NiTi on an amorphous Al2O3 substrate by r²SCAN (remark: a learned potential made the glass; this method failed a lab check: effective work function on HfO₂) => effective gate work function φm,eff 3.85 eV
LaTl on amorphous Al2O3 by r²SCAN (remark: a learned potential made the glass; this method failed a lab check: effective work function on HfO₂) => effective gate work function φm,eff 3.40 eV
Pt3Pd on an amorphous ZrO2 substrate by r²SCAN (remark: a learned potential made the glass; this method failed a lab check: effective work function on HfO₂) => effective gate work function φm,eff 5.09 eV
Sn3Ir on an amorphous HfO2 substrate by r²SCAN (remark: a learned potential made the glass; this method failed a lab check: effective work function on HfO₂) => effective gate work function φm,eff 4.14 eV
V3Sn on amorphous ZrO2 by r²SCAN (remark: a learned potential made the glass; this method failed a lab check: effective work function on HfO₂) => effective gate work function φm,eff 4.11 eV
Pt3Cu on an amorphous ZrO2 substrate by r²SCAN (remark: a learned potential made the glass; this method failed a lab check: effective work function on HfO₂) => effective gate work function φm,eff 4.94 eV
Ta3Hf on an amorphous ZrO2 substrate by r²SCAN (remark: a learned potential made the glass; this method failed a lab check: effective work function on HfO₂) => effective gate work function φm,eff 3.87 eV
Ta3Lu on an amorphous Al2O3 substrate by r²SCAN (remark: a learned potential made the glass; this method failed a lab check: effective work function on HfO₂) => effective gate work function φm,eff 3.48 eV